Formula	Symmetry	Method	Result
AlP3Rb6	P2_1/m	r²SCAN+rVV10	volume 32 Å³/atom
CsOPaSe2	P2_1/m	r²SCAN+rVV10 shifted to the HSE06 gap	refractive index at 589 nm (at 19° from a) 2.11; refractive index at 589 nm (at 35° from c) 2.29; refractive index at 589 nm (along b) 2.50